We ran r2SCAN on cubic W3Ge in Pm-3n, #223 and found that its real relative permittivity (n² − k²) at 633 nm is 18 and its dielectric loss factor ε″ at 633 nm wavelength is 25.

We ran r2SCAN on tetragonal MnRu3Ir12 in P4/mmm, #123 and found that its mean Bader basin volume V_Bader of Mn is 9.1 Å3, its mean Bader basin volume V_Bader of Ru is 12.4 Å3 and its mean Bader basin volume V_Bader of Ir is 14.8 Å3.

When C12H36Cl2P4W in I-42m is calculated with r²SCAN+rVV10, the net magnetization is 0.0 μB/atom.

We ran r2SCAN on hexagonal Hf3PtAl3Si2 in P-62m, #189 and found that its Hf 5d orbital occupancy per atom is 3.2, its band center ε_5d − EF of occupied Hf states is -2.79 eV, its Pt 5d orbital occupancy per atom is 8.9, its band center ε_5d − EF of occupied Pt states is -5.05 eV, its Al 3p orbital occupancy per atom is 2.2 and its band center ε_3p − EF of occupied Al states is -4.42 eV.

When tetragonal La2RhPdAs2O2 in P-4m2, #115 is calculated with r2SCAN (remark: metallic, and in good metals electrons carry most of the heat), the B/G is 2.33, the longitudinal sound velocity vL is 4.43 km/s, the shear-wave speed cs is 2.32 km/s, the average sound velocity is 2.59 km/s, the T_Debye is 291 K and the κph,min is 0.72 W/m-K.

We ran r2SCAN on tetragonal Hf4VBi2 in I4/mcm, #140 and found that its average Bader charge of Hf is 0.94 e, its average Bader charge of V is -1.21 e and its average Bader charge of Bi is -1.27 e.

When monoclinic RbNa2GaI4 in P2/m, #10 is calculated with r²SCAN+rVV10, the hole effective mass perpendicular to the ab plane is 0.75 m₀, the hole mass along the b-axis is 2.1 m₀ and the hole effective mass along the a axis is 4.5 m₀.

We ran r²SCAN+rVV10 on tetragonal Ca4SbAs2 in I-42d, #122 and found that its σ_abs/V for a small spherical nanoparticle in water at λ = 400–700 nm is 5.1 μm²/μm³ and its σ_abs/V for a small spherical nanoparticle in water at λ = 700–1350 nm is 14 μm²/μm³.

We ran r2SCAN on tetragonal Mg2AgGa in P4/mmm, #123 and found that its Ag 4d orbital occupancy per atom is 9.9, its band center ε_4d − EF of occupied Ag states is -5.51 eV, its Ga 4s orbital occupancy per atom is 1.6, its band center ε_4s − EF of occupied Ga states is -6.20 eV, its Ga 4p orbital occupancy per atom is 3.2 and its band center ε_4p − EF of occupied Ga states is -2.88 eV.

We ran r2SCAN on GaTiVO6 in P42nm and found that its DOS effective mass md* of the conduction band is 2.5 m₀, its effective density of states in the conduction band at room temperature is 1e+20 cm⁻³, its energy separation between the two lowest conduction bands is 0.08 eV, its hole eff. mass is 2.0 m₀, its valence band DOS mass is 2.0 m₀ and its effective density of states for holes at room temperature is 7.2e+19 cm⁻³.

When monoclinic LiOsO2F2 in P2_1/c, #14 is calculated with r2SCAN, the effective mass of holes in the c direction is 0.94 m₀ and the hole mass along the b-axis is 9.2 m₀.

We ran r2SCAN on Ag2HfTi2S6 in P-31m and found that its energy above the convex hull is 65 meV/atom, its cohesive energy is 4.81 eV per atom, its ρ_calc is 5.30 g cm⁻³ and its ΔEf with SOC is -1.245 eV per atom.

When monoclinic Y4Ni4Ga in C2/m, #12 is calculated with r2SCAN, the imaginary part of the dielectric constant due to interband transitions at 3 eV is 11 and the imaginary part of the dielectric constant due to interband transitions at 5 eV is 5.5.

When orthorhombic Zr5Mn4Ga in Pmmm, #47 is calculated with r2SCAN, the Ga 4p orbital occupancy per atom is 2.4 and the band center ε_4p − EF of occupied Ga states is -2.46 eV.

We ran r2SCAN on Sr2Mg4Zn3Ga in P-4m2 and found that its wavelength of the reflectance dip is 400 nm and its dip reflectance is 57 %.

We ran r²SCAN shifted to the HSE06 gap on Na2CeMnSe4 in P2/m and found that its calculated absorption onset relative to the band gap is 0.21 eV, its direct-transition absorption onset at α = 10 × 10⁴ cm⁻¹ is 1.69 eV, its direct contribution to the absorption coefficient at 589 nm is 14 per μm and its photovoltaic efficiency limit of a 0.5 μm film from direct optical transitions is 28.4 %.